First-principles data

germanium-doped BP (F-43m) with a dopant concentration of 6.7×10²⁰ atoms/cm³ (1.56% of the phosphorus replaced), periodic array of neutral dopants, at the undoped r2SCAN lattice, no spin-orbit coupling; LAK on r2SCAN geometries (remark: not checked against measurements); Fermi velocity relative to that of the undoped band, corrected for supercell zone folding 0.93; unfolded spectral weight at the Fermi level 81 %; Ge-derived fraction of the band at the Fermi level E_F 6.2 %; band weight on replaced host atom (undoped, at FS) 0.9 %
adsorbate-free Pt (111) facet, surface Pt atom (bonded to H and 9 Pt; level with the adsorbate-free surface's top heavy atom; one of 6 alike) beside reacted B2H6 (split into B2H3 (on Pt) and 3 × H (on Pt)), coverage 0.94 per nm²; r2SCAN on r2SCAN+rVV10 geometries (remark: other products may be lower); initial-state Bader charge of Pt (no core hole) -0.04 e; Bader charge of Pt with the core hole (hole charge included) 0.03 e
amorphous In-Ga oxide (In:Ga = 1:2), Ga atom (with a share of the trapped electrons; neighbours O at 1.85, 1.93 and 2.02 Å; nearest metal Ga at 2.47 Å; 1.75 Å from the defect) at an O vacancy holding one H (charge -1; as H on metal; the missing O was bonded to 2 Ga; nearest metals Ga at 1.4 Å, Ga at 1.7 Å, Ga at 2.6 Å, In at 2.9 Å and In at 3.5 Å); LAK ΔSCF on r2SCAN geometries (remark: not checked against measurements; a learned potential made the glass; metals trap two of the electrons, and in HSE06 such forms are almost never as stable as charge +1; without the cell's charged background, about 0.2 eV higher per unit of positive charge); core-electron binding energy shift ΔCEBE of Ga 2p from the Ga mean in the defect-free film -0.54 eV
Pd2Si (palladium silicide) (P-62m, no. 189), interstitial Re diffusion; RPBE on r2SCAN geometries (remark: not checked against measurements); true interstitial energy above the ground-state configuration on a host lattice site 0.08 eV
gas-phase formation of Si(NH2)4 and HF from SiF(NH2)3 and NH3 by protonolysis; CCSD(T)//ωB97X-D3(BJ) (remark: the same calculation in ωB97M-V missed its lab check on activation energies; part of the path wasn't followed, so the barrier may be higher); ΔH‡(298 K) relative to separated reactants on the singlet surface 103.5 kJ/mol
initially bare rutile GeO2(110), after replacing 2.8 O per nm² by 2 F each, 1.07 nm² cell; HSE06//r2SCAN+rVV10 (remark: sensitive to the slab's thickness); E_VBM − E_vac for the upper half of the slab -10.05 eV; LUMO energy of the top half of the slab with respect to the vacuum level -5.67 eV
aqueous acid–base equilibrium [La(C6H5O7)(H2O)6] ⇌ H⁺ + [La(C6H5O7)(OH)(H2O)5]⁻, ligand, in any protonation state: citrate; LC-ωPBE-D3(BJ)/SMD//B3LYP-D4 with no outer waters and a literature proton hydration energy (remark: the same calculation in ωB97M-V/SMD missed its lab check; the method's mean absolute error on like measurements is 4.1 log units); acid dissociation exponent at 25 °C 15.1
isolated CH4 molecule on an unsupported 1H-MoS2 monolayer containing a one-ring hole (three Mo columns and three S columns removed); r2SCAN+rVV10 (remark: r2SCAN+rVV10 missed its lab check on the few such cases measured; the empty sheet may be in a higher spin state; the well may be in a higher spin state; the molecule can also react with the sheet); E_ads (physisorption, negative = bound) -0.410 eV
clean Si(001)-2×1 (4-dimer supercell), neutral N atom on Si's site, 1.18 nm² cell; RPBE//r2SCAN+rVV10 (remark: r2SCAN+rVV10 missed its lab check; includes a rearrangement of the surface; the dopant has lost some of that site's bonds); E_seg, 9th → 2nd layer (negative if favorable) -1.13 eV
a-InGaO (In:Ga = 2:1), In atom (neighbours O at 2.14, 2.14, 2.15, 2.17, 2.21 and 2.44 Å; nearest metal Ga at 3.18 Å; 2.62 Å from the defect) at interstitial H (charge +1; as a hydroxyl; nearest metals In at 2.5 Å, In at 2.6 Å, In at 2.8 Å, Ga at 2.8 Å and In at 3.1 Å); HSE06 on r2SCAN geometries (remark: such values missed their lab check, which had only other elements; a learned potential made the glass); C_Q (e²qQ/h) of ¹¹⁵In 139 MHz; asymmetry η_Q of the quadrupole coupling tensor 0.36
SiH4* on Si-terminated Mo3Si(110) precovered by CO* at 3.0 nm⁻², 1.35 nm² cell; optB88-vdW//rev-vdW-DF2 (remark: the same calculation in rev-vdW-DF2 missed its lab check on clean surfaces); adsorption energy ΔE_ads (exothermic negative) -1.25 eV; change in adsorbate binding energy from the clean surface (positive = weakened, negative = strengthened) 0.01 eV
monoclinic-phase HfO2(001) capacitor with Ti3AlC(001) electrodes, Ti atom (bonded to 1 H at 1.81 Å, 1 C at 2.16 Å and 3 Al at 2.67 to 2.83 Å; bonded to the added H; in the electrode's outer plane) at H on O's site (1.6 Å into the monoclinic HfO2(001) from the electrode's outer plane) in a stack; LAK ΔSCF on r2SCAN geometries (remark: atoms' shifts narrowly missed their lab check; one small model of the interface; the stack's own moments are left out); Ti 2p binding energy shift with respect to the same atom without the defect -0.21 eV